Calculations on a chlorine dopant on a sulfur site in 2H-WS2 (using elemental reference phases for the atomic chemical potentials) with HSE06 (remark: not checked against measurements) yield a formation energy with the Fermi level at midgap of 1.55 eV, a q minimizing the formation energy E_f(q) at E_F = E_g/2 above the VBM of 1 e, a ΔE_f(q = +1) with the Fermi energy at the VBM of 0.76 eV, a ΔE_f(q = 0) with the Fermi energy at the VBM of 1.81 eV and a ΔE_f(q = -1) with the Fermi energy at the VBM of 3.38 eV.
With HSE06, we obtain for Ru on Ge's site in zinc-blende GeSi [F-43m] (with the pure elements as reservoirs) (remark: a hybrid suits this metal reservoir poorly; not checked against measurements) a formation energy with the Fermi level at midgap of 0.72 eV, a q minimizing the formation energy E_f(q) at E_F = E_g/2 above the VBM of 0.00 e, a ΔE_f(q = 0) with the Fermi energy at the VBM of 0.72 eV and a ΔE_f(q = -1) with the Fermi energy at the VBM of 1.63 eV.
With HSE06, we obtain for the hydrogen interstitial in sinoite (Si2ON2) (using elemental reference phases for the atomic chemical potentials) (remark: a lower state may be missing; not checked against measurements) a formation energy with the Fermi level at midgap of 1.44 eV, a q minimizing the formation energy E_f(q) at E_F = E_g/2 above the VBM of 1 e, a ΔE_f(q = +1) with the Fermi energy at the VBM of -1.86 eV and a ΔE_f(q = -1) with the Fermi energy at the VBM of 5.76 eV.
Calculations on a substitutional aluminum dopant in cubic C [Fd-3m] (using elemental reference phases for the atomic chemical potentials) with HSE06 (remark: not checked against measurements) yield a formation energy with the Fermi level at midgap of 6.38 eV, a q minimizing the formation energy E_f(q) at E_F = E_g/2 above the VBM of -1 e, a ΔE_f(q = +1) with the Fermi energy at the VBM of 7.93 eV, a ΔE_f(q = 0) with the Fermi energy at the VBM of 8.09 eV and a ΔE_f(q = -1) with the Fermi energy at the VBM of 9.03 eV.
Calculations on a silicon dopant on a gallium site in CuAu-I Ga0.5Al0.5As (ordered structure, atoms exchanged with the bulk elements) with r2SCAN with HSE06 band edges (remark: not checked against measurements) yield a formation energy with the Fermi level at midgap of 1.04 eV and a q minimizing the formation energy E_f(q) at E_F = E_g/2 above the VBM of 1 e.
Calculations on Pb on W's site in 2H-WSe2 [P63/mmc] (with the pure elements as reservoirs) with rev-vdW-DF2 with HSE06 band edges (remark: not checked against measurements) yield a formation energy with the Fermi level at midgap of 4.97 eV and a q minimizing the formation energy E_f(q) at E_F = E_g/2 above the VBM of -1 e.
Calculations on a fluorine dopant on a selenium site in α-As2Se3 (2-fold As-coordinated 4e site, d_avg = 2.41 Å, each μ fixed at its elemental-phase value) with rev-vdW-DF2 with HSE06 band edges (remark: not checked against measurements) yield a formation energy with the Fermi level at midgap of -1.70 eV and a q minimizing the formation energy E_f(q) at E_F = E_g/2 above the VBM of 1 e.
With r2SCAN with HSE06 band edges, we obtain for a cerium dopant on a silicon site in alpha-quartz SiO2 (using elemental reference phases for the atomic chemical potentials) (remark: not converged with the cell's size; not checked against measurements) a formation energy with the Fermi level at midgap of 0.56 eV and a q minimizing the formation energy E_f(q) at E_F = E_g/2 above the VBM of 0.00 e.
Calculations on interstitial Zn in InAl7N8 [Cm] (an ordered alloy, with the pure elements as reservoirs) with rev-vdW-DF2 with HSE06 band edges (remark: a lower state may be missing; not checked against measurements) yield a formation energy with the Fermi level at midgap of 4.37 eV and a q minimizing the formation energy E_f(q) at E_F = E_g/2 above the VBM of 2 e.
With rev-vdW-DF2 with HSE06 band edges, we obtain for an antimony dopant on a hafnium site in hafnon (HfSiO4) (using elemental reference phases for the atomic chemical potentials) (remark: not checked against measurements) a formation energy with the Fermi level at midgap of 8.12 eV and a q minimizing the formation energy E_f(q) at E_F = E_g/2 above the VBM of -1 e.
With HSE06, we obtain for W on Mg's site in rutile MgF2 [P42/mnm] (with the pure elements as reservoirs) (remark: a hybrid suits this metal reservoir poorly; not checked against measurements) a formation energy with the Fermi level at midgap of 6.10 eV, a q minimizing the formation energy E_f(q) at E_F = E_g/2 above the VBM of 1 e, a ΔE_f(q = +4) with the Fermi energy at the VBM of -4.49 eV, a ΔE_f(q = +3) with the Fermi energy at the VBM of -4.12 eV, a ΔE_f(q = +2) with the Fermi energy at the VBM of -2.40 eV and a ΔE_f(q = +1) with the Fermi energy at the VBM of 1.36 eV.
With rev-vdW-DF2 with HSE06 band edges, we obtain for Ba on Mg's site in MgAl2O4 spinel [Fd-3m] (with the pure elements as reservoirs) (remark: not converged with the cell's size; not checked against measurements) a formation energy with the Fermi level at midgap of 4.11 eV and a q minimizing the formation energy E_f(q) at E_F = E_g/2 above the VBM of 0.00 e.